Task: estimate the HSE06 hybrid DFT result for polar orthorhombic (Pca21) ZrO2 with Ba on 3.12% of the cation sites and Ta on 6.25% of the cation sites (stress-free, one quasi-random Zr29Ta2BaO64 cell, single domain, axis 1 the long one and 3 along the polarization as counted from fluorite) (remark: not checked against measurements).
Answer: elastic tensor component C44 84 GPa, elastic tensor component C55 75 GPa and elastic tensor component C66 113 GPa